First-principles data

We ran GGA-PBEsol on CaPtGe (calcium platinum germanide) [P6̄2m] and found that its density of states within about 0.2 eV of the Fermi energy is 0.431 states/eV per atom, its VRH shear modulus G is 37.20 GPa, its isotropic Young's modulus in the Voigt–Reuss–Hill (VRH) scheme is 99.04 GPa, its stiffness matrix element C11 is 138.6 GPa, its stiffness matrix element C12 is 82.46 GPa and its stiffness matrix element C13 is 72.06 GPa.
We ran r²SCAN on KFr₃Br₃Cl [Amm2] (remark: doubtful) and found that its hole eff. mass (directional harmonic avg.) is 1.388 m0.